First-principles data

We ran r²SCAN on Ge1 Hf1 Pd1 (P6₃mc, hexagonal) and found that its energy of formation is -0.78 eV per atom.

When Au4 Cu2 O3 (Pm, monoclinic) is calculated with r²SCAN, the energy of formation is -0.30 eV per atom.

We ran PBEsol on Ti2Co2NiCuIn2 (P-4m2) and found that its energy of formation is -0.26 eV per atom.

When Mo1 Nb2 O6 (Pna2₁, orthorhombic) is calculated with HSE06, the energy of formation is -2.43 eV per atom.

When ZrSnN2 (R3m) is calculated with r2SCAN+rVV10, the energy of formation is -0.82 eV per atom.

We ran r2SCAN+rVV10 on F7 La1 Nb1 (P2₁, monoclinic) and found that its energy of formation is -3.80 eV per atom.

We ran r2SCAN+rVV10 on Mg3WP4 (P-1) and found that its energy of formation is -0.55 eV per atom.

We ran r²SCAN on F6 Sc1 Y1 (Fm3̄m, cubic) and found that its energy of formation is -4.32 eV per atom.

We ran r2SCAN+rVV10 on Bi4O5S (P-1) and found that its energy of formation is -1.17 eV per atom.

We ran r²SCAN on Pd7In5 (P2/m) and found that its energy of formation is -0.56 eV per atom.

When Al2 Co2 S5 (Pm, monoclinic) is calculated with r2SCAN+rVV10, the energy of formation is -0.91 eV per atom.

We ran r²SCAN on Mn4Cu (I4/mmm) and found that its energy of formation is -0.05 eV per atom.

We ran r²SCAN on AlPS₄ (aluminum thiophosphate) (I4̄, tetragonal) and found that its energy of formation is -0.68 eV per atom.

We ran r2SCAN+rVV10 on Y3Zr2N4 (P-3m1) and found that its energy of formation is -1.80 eV per atom.

We ran r2SCAN+rVV10 on Hf2MoO7 (P21/m) and found that its energy of formation is -3.03 eV per atom.

We ran r²SCAN on Hf1 Mn8 Ti2 Zn1 (Cm, monoclinic) and found that its energy of formation is -0.07 eV per atom.

We ran r²SCAN on Sc2Ta2N (C2/m) and found that its energy of formation is -0.84 eV per atom.

When Fe3 O14 P4 Zn1 (P2₁/c, monoclinic) is calculated with r2SCAN+U, the energy of formation is -2.19 eV per atom.

When Cu1 Mg1 O6 V2 (P1̄, triclinic) is calculated with r2SCAN+U, the energy of formation is -2.29 eV per atom.

When Ge1 La1 O6 P1 (P2/c, monoclinic) is calculated with r2SCAN+rVV10, the energy of formation is -2.73 eV per atom.

When V3Ni20P6 (Fm-3m) is calculated with r²SCAN, the energy of formation is -0.40 eV per atom.

When Cu2 Mn1 S8 V3 (R3m, rhombohedral) is calculated with r2SCAN+rVV10, the energy of formation is -0.98 eV per atom.

When In2 N2 W1 (P6̄m2, hexagonal) is calculated with r²SCAN, the energy of formation is -0.28 eV per atom.

We ran r²SCAN on Be32 Co5 Fe10 Sc1 (F4̄3m, cubic) and found that its energy of formation is -0.22 eV per atom.